## alpha-aluminum(III) oxide, missing O atom (v(O))
hybrid DFT (HSE06) results
remark: shallow levels aren't counted
highest stable charge: 2 e
lowest stable charge: -2 e

## 1T-zirconium disulphide (P-3m1, No. 164), Ta incorporated on the Zr sublattice (Ta(Zr)), under the most favorable growth conditions for the defect
r2SCAN+rVV10 with HSE06 band edges results
formation energy with Fermi level in mid gap: 0.00 eV

## Mo3Sc2Si4 (Pnma, No. 62), (010) slab, outermost layer Si, subsurface Sc
DFT (r2SCAN) results
tensile surface stress averaged over directions: 2.7 N/m

## monoclinic HfO2 (P21/c), Ba on Hf's site next to a vacancy of O
hybrid DFT (HSE06) results
remark: the host may rearrange around Ba_Hf–v_O(+2); a lower state of Ba_Hf–v_O(+2) may be missing; shallow levels aren't counted
highest stable charge: 2 e